Computed values

The (041) facet of Au2 Bi2 Ca3 [Cmmm, no. 65] was studied in r²SCAN, where its surface energy per unit area equals 0.66 J/m2.